Simulation summary

B substituting for Si at the Σ9 (221)[1-10] symmetric tilt grain boundary in fluorite CoSi2, most stable site, solute coverage of 1 atom per 1.27 nm² / DFT-r2SCAN / shortest B-Co distance from the solute: 1.96 Å / shortest B-Si distance from the solute: 2.09 Å / Bader charge of the B solute: -0.66 e / Voronoi volume of the B solute: 11.2 Å³